Simulation summary

r2SCAN with HSE06 band edges run on Ba2B4Se13 (space group P21/c), F on Se's site, site 4e at 0.46 0.23 0.94 finished: ε(0/-) − Ev = 0.90 eV, Ec − ε(0/-) = 1.35 eV
r2SCAN with HSE06 band edges run on Ag2 Be1 S4 Sn1 (space group I-4, #82), antisite silver on the tin sublattice (remark: further charges may be stable) finished: number of unpaired electrons (q = -2) = 1
r2SCAN with HSE06 band edges run on 6H-zinc sulphide, antisite sulfur on the zinc sublattice, site 2a at 0 0 0 finished: ε(2+/+) − Ev = 0.26 eV, Ec − ε(2+/+) = 3.14 eV, ε(+/0) − Ev = 0.67 eV, Ec − ε(+/0) = 2.72 eV, ε(0/-) − Ev = 1.96 eV, Ec − ε(0/-) = 1.43 eV
DFT (r2SCAN) run on W0.25Ta0.75 (space group Im-3m, #229), statistically disordered mixed crystal finished: average Ta–Ta nearest-neighbor distance = 2.85 Å, mean separation between nearest-neighbor tantalum and tungsten atoms = 2.81 Å, average W–W nearest-neighbor distance = 2.77 Å
r2SCAN with HSE06 band edges run on Ba3 O9 Sc4 (space group R-3m, #166), chlorine substituting for oxygen, site 18h at 0.16 0.84 0.78 (remark: further charges may be stable) finished: emission FWHM at room temperature for hole capture in charge state 0 = 0.57 eV
r2SCAN+rVV10 on a learned potential's paths run on Li1 Rb1 S3 Th1 (space group Cmcm, #63), migration of the lithium interstitial, ion charge: 1, path: the easiest that leads in all three directions finished: migration energy for three-dimensional diffusion = 1.32 eV
hybrid DFT (HSE06) run on Mn1 Ni1 O8 Se2 (space group P-3m1, #164), (0001) surface, O-terminated, with a half-occupied layer of Mn and Se beneath, from the bulk band edges finished: electron affinity (EA) = 3.51 eV
r2SCAN+rVV10 with HSE06 band edges run on CdInPSe (space group R3m), P vacancy (remark: further charges may be stable) finished: no-phonon line energy for electron trapping by the defect in charge state +3 = 0.78 eV, E_rel (e⁻ capture at q = +3) = 0.65 eV, average phonon energy for electron capture in charge state +3 = 9 meV, lower bound to the Huang-Rhys S factor for electron capture at a centre in charge state +3 = 71.1, classical ΔEb for nonradiative electron capture at charge +3 = 0.01 eV
DFT (r2SCAN) run on Na1 O8 Ta3 (space group Ibam, #72), electron trapped by its own lattice distortion (remark: no self-trapped carrier was found) finished: self-trapping energy = 0.00 eV
r2SCAN with HSE06 band edges run on rutile magnesium fluoride (space group P42/mnm, #136), chlorine substituting for fluorine, in the growth that favours it most finished: formation energy with the Fermi level at midgap = 1.30 eV
r2SCAN+rVV10 with HSE06 band edges run on K2AuP (space group Cmcm), Au on K's site, in the growth that favours it most finished: formation energy in the +1 charge state with the Fermi level at the valence band maximum = 0.99 eV, formation energy in the 0 charge state with the Fermi level at the valence band maximum = 0.91 eV, formation energy in the -1 charge state with the Fermi level at the valence band maximum = 2.26 eV, formation energy in the -2 charge state with the Fermi level at the valence band maximum = 3.65 eV
DFT (r2SCAN) run on Al1 Ga1 N2 V4 (space group P-6m2, #187), (10-11) surface, terminated by a half-occupied layer of N, with Ga beneath finished: workfunction = 4.28 eV
DFT (r2SCAN) run on Ir3Si4 (space group Pnma), (011) surface, ending in Si over Si finished: surface formation energy = 1.57 J/m2
hybrid DFT (HSE06) run on cubic yttria, germanium substituting for yttrium (remark: shallow levels aren't counted) finished: most positive stable charge state = 1 e
hybrid DFT (HSE06) run on 4H-silicon carbide, pair made of arsenic substituting for silicon and a carbon-site vacancy finished: ε(0/-) − Ev = 2.40 eV, Ec − ε(0/-) = 0.74 eV
r2SCAN with HSE06 band edges run on MgZn2O3 (space group Imm2), Al on Zn's site finished: ε(+/0) − Ev = 3.14 eV, Ec − ε(+/0) = 0.06 eV